Calculated properties

At the HSE06 level, Li₂RaPbSe₄ (space group I4̄2m, tetragonal) shows a mean electron effective mass of 0.43 m_e. At the r²SCAN level, MgCu₄P₂ (space group R3̄m, rhombohedral) (+2% uniaxial strain parallel to [112̄0]) shows a lattice constant c of 20.96 Å, a density of 5.894 g/cm³, a mean distance to the nearest neighbour of 2.388 Å, a shortest distance from Mg to its first shell of neighbours of 2.796 Å, a longest distance from Mg to its first shell of neighbours of 3.007 Å and a mean transverse strain of -0.739 %. At the r²SCAN level, Nb₂V₃Mo (space group R3̄m, rhombohedral) (under biaxial strain of -2% in the (0001) plane) shows an energy relative to the unstrained cell of 11.60 meV/atom and a mean in-plane stress, positive in tension of -5.965 GPa. According to PBEsol+U+D4, Na₃PuO₄ (space group Fmmm, orthorhombic) (under biaxial strain of +3.6% in the (001) plane) has a net magnetic moment of 0.4 μB/atom. At the GGA-PBEsol level, CaPdSn₄ (space group Cmcm, orthorhombic) shows a formation energy of -0.5 eV/atom. According to HSEsol, Ti₄InSnC₂ (space group P6̄m2, hexagonal) has a lowest optical phonon at the zone centre (negative if imaginary) of 72.77 cm⁻¹. According to MACE-MPA-0 (machine-learned potential), Ag₄In₂SnSb (space group Pm, monoclinic) (remark: doubtful: it relaxed to a cell whose proportions differ from the given one's by over 8%; without LO-TO splitting) has a highest zone-center phonon frequency of 133 cm-1. At the SevenNet-0 (machine-learned potential) level, Pd₂CuAl₄ (space group R3̄m, rhombohedral) shows a bulk modulus of 129 GPa.